Computed values

Al₃As₅B₂GaP (Cm, #8) was studied in r²SCAN+rVV10, where its effective mass of electrons equals 0.29 m_e.

Within LDA, AsCo₂Sb (010) (Cm, #8) (11.0 Å thick film) (remark: doubtful: it includes the strain energy of another functional's geometry) is found to have a surface energy per unit area of 1.56 J m-2.

zincblende AlAs (110) (F4̄3m, #216) (6.1 Å thick film) was studied in PBEsol (remark: doubtful: it includes the strain energy of another functional's geometry), where its surface energy per unit area equals 0.85 J m-2.

K2NiF4-type AgCs₂F₄ (I4/mmm, #139) was studied in r2SCAN, where its N(E) within ~0.2 eV of E_F equals 0.477 states/eV per atom.

Within r2SCAN, Se incorporated on the S sublattice (Se_S) in laurite (RuS₂) (sublattice concentration 1/32) is found to have a computed largest gap near E_F of 0.852 eV and a computed energy separation between the highest filled and lowest empty states of 0.852 eV. In the lab, undoped RuS2 (laurite, Pa-3) shows a band gap of 1.4 eV (approximate value).

Within PBE, GeSi₄ (C2, #5) (remark: doubtful: it includes the strain energy of another functional's geometry) is found to have a formation energy of 0.01 eV atom⁻¹.

MgTe₃Zn₂ (112̄0) (P3m1, #156) (8.7 Å thick film) was studied in SCAN, where its ionization potential equals 5.62 eV.

MgO₄Zn₃ (010) (Amm2, #38) (4.0 Å thick film) was studied in PBE, where its surface energy per unit area equals 2.60 J m-2.

The (100) surface of Ti2SeS (Imm2) (4.9 Å film) was studied in rev-vdW-DF2, where its WF equals 4.12 eV.

Within PET-OMAD-S (machine-learned potential), a neutral Sn interstitial in SnGe3 (Pmn21) (32-atom cell, Sn-rich) is found to have a formation energy E_f of 2.03 eV.

Within PBEsol, AlIn₃P₄ (112̄0) (P3m1, #156) (6.1 Å thick film) is found to have a ⟨d_NN⟩ of 2.453 Å, a film thickness t from the outermost nuclear positions of 4.607 Å and a min. internuclear distance of 2.312 Å.

Within r2SCAN, Ta incorporated on the Mo sublattice (Ta_Mo) in HfMo₃WZr (R3m, #160) (sublattice concentration 1/12) (remark: doubtful: it includes the strain energy of another functional's geometry) is found to have a ΔE_sub of 0.03 eV.

Within AM05, the (100) surface of TiTaGeSi3 (C2) (4.2 Å film) (remark: doubtful: it includes the strain energy of another functional's geometry) is found to have a surface energy per unit area of 1.80 J m-2.

Within PET-OMAD-S (machine-learned potential), Cd2Zn2Se3Te (Cm) is found to have a G_VRH of 18.56 GPa, a polycrystalline Young's modulus (Hill) of 49.70 GPa, a Poisson's ratio (Voigt–Reuss–Hill average) of 0.339, a polycrystalline longitudinal sound velocity of 3.674 km/s, a speed of sound (shear waves, polycrystal) of 1.815 km/s and an elastic Debye temperature θ_D of 203.4 K.

The (001) surface of HfTa2C3 (I4/mmm) (20.2 Å film) was studied in PBE (remark: doubtful: it includes the strain energy of another functional's geometry), where its surface energy per unit area equals 1.69 J m-2.

GeTiW (101̄0) (P6̄2m, #189) (6.1 Å thick film) was studied in PBEsol, where its computed bandgap energy equals 0.00 eV.

Within PW91, CoRu (001) (P2/m, #10) (12.7 Å thick film) is found to have a N(E) within ~0.2 eV of E_F of 1.481 states/eV per atom, a spin polarization P close to the Fermi level of -12.58 % and a maximum atom-resolved spin moment of 1.554 Bohr magnetons.

Within PBE, As₂Ga₂InSb (112̄0) (P3m1, #156) (6.4 Å thick film) is found to have an E_vac − E_CBM of 4.46 eV.

TaW (Cmmm, #65) was studied in PBE, where its N(E) within ~0.2 eV of E_F equals 0.762 states/eV per atom and its average band velocity magnitude at E_F equals 6.293 10⁵ m/s.

W incorporated on the Ta sublattice (W_Ta) in Ge₆NbTa₂ (C222, #21) (sublattice concentration 1/8) was studied in r2SCAN, where its N(E) within ~0.4 eV of E_F equals 0.314 states/eV per atom.

RuCuAl (Fmmm) was studied in AM05, where its N(E) within ~0.4 eV of E_F equals 0.562 states/eV per atom.

Ga₃Lu (111) (Pm3̄m, #221) (7.3 Å thick film) was studied in PBE, where its surface energy per unit area equals 0.95 J m-2.

O₈Sn₃Ti (C222, #21) was studied in PBE, where its average nearest-neighbor distance around Ti (CN = 6) equals 1.992 Å.

GeO₄Ti (010) (Cmmm, #65) (6.4 Å thick film) was studied in PBEsol, where its ⟨d_NN⟩ equals 1.842 Å, its film thickness t from the outermost nuclear positions equals 5.971 Å and its min. internuclear distance equals 1.791 Å.